DFT results

We ran PBEsol on KSeBiS [Cm] and found that its average distance from the Bi site to the atoms in its nearest-neighbour shell is 2.433 Å.
When monoclinic Ba6SSe3Te2 [C2/m] is calculated with PET-OMAD-S+D3(BJ) (machine-learned potential), the shear modulus (VRH average) is 21.45 GPa, the aggregate Young's modulus Y (VRH) is 54.62 GPa, the Poisson's ratio (Voigt–Reuss–Hill average) is 0.273, the polycrystalline longitudinal elastic wave velocity v_l is 3.610 km/s, the transverse wave speed c_T in a polycrystalline solid is 2.017 km/s and the Debye temperature from elastic constants is 203.6 K.
We ran PET-MAD-S 1.6 (machine-learned potential) on tetragonal magnesium zinc oxide MgZn2O3 [I4/mmm] (under biaxial strain of +1.5% in the (001) plane) and found that its volume is 10 A^3/atom.
We ran r2SCAN on orthorhombic SnGe8Si3 [Pmm2] and found that its average electron effective mass is 0.28 m_e.